Cu2Ga3 in #164 by GGA-PBEsol (remark: without LO-TO splitting) → highest Γ-point phonon frequency 232 cm⁻¹